Simulation summary

formula; symmetry; functional; remark; result
ordered Ba0.5Sr0.5MgSe0.5S1.5; No. 25; r2SCAN+D3(BJ); -; "mean electronic relative permittivity 4.706; long-wavelength refractive index (mean over directions) 2.169"
Tl3SbSe3; No. 160; PBEsol; doubtful; "mean electronic relative permittivity 14.49; mean lattice thermal conductivity at 300 K 0.263 W/(m K); lattice thermal conductivity across the c axis at 300 K 0.287 W/(m K); lattice thermal conductivity along the c axis at 300 K 0.216 W/(m K); mean lattice thermal conductivity at 300 K with a single isotope of each element 0.264 W/(m K); long-wavelength refractive index (mean over directions) 3.806"